## freestanding (100)-oriented tetragonal Hf0.5Zr0.5O2 (P42/nmc) thin film with a thickness of 8 cation layers, cations ordered in alternating Hf and Zr planes, 1 HCl added to each face of the 37 Å² surface cell, Miller indices for a 3.6 × 3.6 × 5.2 Å cell
r²SCAN+rVV10 results
remark: not checked against measurements
layer-averaged cation Bader charge (cation layer 1 from the surface, mean of top and bottom): 2.62 e
layer-averaged cation Bader charge (cation layer 2 from the surface, mean of top and bottom): 2.68 e
layer-averaged cation Bader charge (cation layer 3 from the surface, mean of top and bottom): 2.67 e
layer-averaged cation Bader charge (cation layer 4 from the surface, mean of top and bottom): 2.68 e

## unsupported (100) thin film of I41/amd anatase TiO2 with a thickness of 8 metal-atom layers, 2×1 periodicity, each surface with 2 × (3 O swapped for 2 N) per 72 Å² cell
r²SCAN+rVV10 results
remark: not checked against measurements
layer-averaged cation Bader charge (cation layer 1 from the surface, mean of top and bottom): 2.12 e
layer-averaged cation Bader charge (cation layer 2 from the surface, mean of top and bottom): 2.27 e
layer-averaged cation Bader charge (cation layer 3 from the surface, mean of top and bottom): 2.33 e
layer-averaged cation Bader charge (cation layer 4 from the surface, mean of top and bottom): 2.36 e